[CCSD(T)//ωB97X-D3(BJ)] gas-phase dissociative electron attachment e⁻ + Si(nBu)Cl3 → SiCl3 + nBu⁻ (remark: not checked against measurements): thermodynamic energy threshold E_thr at 0 K = 3.95 eV
[rev-vdW-DF2] a-Al2O3 surface at a coverage of 7.2 OH/nm², band of the antisymmetric Al-O stretch of O bonded to three Al and Hf (mixed with the motion of the slab's own bonds; one mode per cell) at the reacting site after the step O-H* + HfCl4 → O-HfCl3* + HCl, 1.1 nm² per periodic cell (remark: not checked against measurements; one small patch, and a learned potential made the glass; other bonds also changed, which the equation doesn't show; the product may have lower forms): surface-normal component of the infrared intensity per cell = 13 km/mol
[PW6B95-D3(BJ)//ωB97X-D3(BJ)] oxidative addition Pt(CH3)2(CO)2(g) + CH3CH2I(g) → Pt(C2H5)(CH3)2I(CO)2(g) (remark: the same calculation in ωB97M-V missed its lab check on activation energies; backside and radical paths weren't searched): singlet TS enthalpy relative to isolated reactants (T = 298 K) = 188.6 kJ/mol
[rev-vdW-DF2] hydroxylated monoclinic HfO2(-111), with 2.3 terminal OH and 2.3 bridging OH per nm², band of the antisymmetric Mo-F stretch of F bonded to Mo (one mode per cell) at the reacting site before the step O-MoF5* + H2O → O-MoF4(OH)* + HF (earlier: MoF6 binds at O-H and loses F as HF), 1.3 nm² cell (remark: other bonds also changed, which the equation doesn't show): bond length averaged over the stretching bonds = 1.857 Å
[rev-vdW-DF2 on r²SCAN+rVV10 geometries] single In adatom on suspended single-layer 1H-MoS2 containing one S vacancy in its upper face, at 2% biaxial tension (remark: the same calculation in r2SCAN+rVV10 missed its lab check): E_ads at the most favorable site, referenced to the isolated atom, positive for binding = 2.55 eV, energy relative to an adatom on the pristine sheet at its deepest site = -0.97 eV
[r2SCAN meta-GGA] diamond cubic Si, S substitutional adjacent to the O interstitial, net spin moment: 0 μB for charge +2, 1 μB for charge +1 (remark: such values missed their lab check): full width at half maximum of the emission band at 0 K for electron capture at charge +2 = 0.04 eV
[HISS] near-interfacial O_i defect in an a-Al2O3/a-SiO2 stack, site in a-Al2O3 at 5.5 Å from interface no. 2, bound to 1 O in the +2 state and to 2 Al in the -2 state, Fermi energy at the a-Al2O3 valence band edge, vs. O2 molecules (remark: one site in one model; not converged with the cell's size; an unsure charge correction; not checked against measurements): E_form(q = +2) = -2.78 eV
[r²SCAN ΔSCF on r²SCAN+rVV10 geometries] pristine InP(110), Si atom (in H2ISi; bonded to 2 H and I, and to P of the surface) of reacted SiH2I2 (split into H2ISi (on In and P) and I (on In)), adsorbed at an areal density of 0.68/nm² (remark: not checked against measurements; other products may be lower): chemical shift of the silicon 2p3/2 binding energy relative to Si with 2 H and 2 I neighbours in SiH2I2 vapour = -1.78 eV, Si 2p3/2 initial-state CLS (vs. Si bonded to 2 H and 2 I in gas-phase SiH2I2) = 0.03 eV, electronic relaxation component of the Si 2p3/2 core-electron binding energy (CEBE) shift from Si coordinated by 2 H and 2 I in gas-phase SiH2I2 = -1.81 eV
[LAK on r²SCAN geometries] InGaZnO4 with an amorphous structure, O atom (bonded to 1 In and 3 Zn; 2.79 Å from the defect) at an O vacancy holding two H (charge 0; as one H on metal and a hydroxyl; the missing O was bonded to 3 In; nearest metals In at 2.0 Å, In at 2.2 Å, In at 2.3 Å, Zn at 3.0 Å and In at 3.2 Å) (remark: such values missed their lab check; a learned potential made the glass; includes a lasting rearrangement of the glass): oxygen-17 quadrupolar coupling C_Q = -0.84 MHz
[one-shot HSE06 on r²SCAN+rVV10 orbitals and geometries] suspended 6-cation-layer-thick TiO2 membrane cut parallel to the (101) plane of anatase (I41/amd), 2×1 cell, bare, doped with 2 N for O and 1 O vacancy per 39 Å² cell, dopants in the outermost cation layer (remark: not checked against measurements): dopant solution energy referenced to NH3 (taken up) and H2O (released) = 2.357 eV per N
[harmonic transition-state theory on RPBE//rev-vdW-DF2] reaction Ru(acac)2(CO)2* → Ru(acac)(CO)2* + acac* on Al-terminated RuAl(100) precovered with 11.2 H per nm², 1.61 nm² cell, acac: acetylacetonate (remark: any barrier to entering the layer is left out; the saddle is mainly another motion than the bond's breaking; may be too fast, as any rise to the separated fragments isn't counted): log₁₀ of the reaction probability per gas-surface collision at 300 °C, without blocking by the layer = 0.0
[ωB97M-V//ωB97X-D3(BJ)] the product complex of the gas-phase ligand exchange PtHCl(CO)2 + AlH3 → PtH2(CO)2 + AlH2Cl, singlet (remark: not checked against measurements): enthalpy at 298 K with respect to the infinitely separated reactants = -186.4 kJ/mol